DFT results

crystal & space group & theory & magnetic moment [μB/atom] \\
\hline
CaMg2Sb2 & P-3m1 & DFT-r2SCAN & 0.00 \\